DFT results

BaPbCl4 [P4/mmm, #123] / GGA-PBEsol / softest optical mode frequency at q = 0 (negative if unstable): 32.01 cm^-1 / mean high-frequency relative permittivity: 3.851 / mean long-wavelength refractive index: 1.962 / birefringence n_∥ − n_⊥ relative to the optic axis: -0.039
CdI2-type ytterbium diiodide / rev-vdW-DF2 (remark: 4f levels left out) / calculated E_gap: 3.7 eV
LaAuGa6 [P4/mmm, #123] / r²SCAN / average volume per atom: 20 Å3/atom
Ga2CS [I-42d, #122] / HSE06 / average volume per atom: 16 Å3/atom
CrAg4 [P-1, #2], same cell size and shape as CrPt4 / GGA-PBEsol / net magnetic moment μ: 0.0 μ_B/atom
PtAu4Cu3 [Pmmm, #47] / r²SCAN-L (remark: doubtful: it includes the strain energy of another functional's geometry) / E_form: 0.0 eV atom⁻¹
Zr4AuAsO2 [P-6m2] / r²SCAN / density of states within about 0.2 eV of the Fermi energy: 0.432 states/eV per atom
alpha-titanous chloride, same cell size and shape as CrCl3 / rev-vdW-DF2 / calculated E_gap: 0.0 eV